Simulation summary

[r²SCAN ΔSCF on r²SCAN+rVV10 geometries] amorphous SiO₂ after drying, with 1.4 free OH/nm² and exposed, strained Si centers, C atom (in C3H5O2; bonded to 2 O and C) of reacted EtCOOH (split into C3H5O2 (on Si) and H (on O)), at a coverage of 0.69/nm² (remark: not checked against measurements; one small patch, and a learned potential made the glass; the surface is metastable, as it has a lower form; other products may be lower; less sure, as electrons probably drifted into a level that the hole pulls down): core-level C 1s binding-energy shift (relative to C bonded to 2 O and C in gaseous EtCOOH) = -0.01 eV, final-state (screening) part of the C 1s shift (relative to C bonded to 2 O and C in gaseous EtCOOH) = -0.98 eV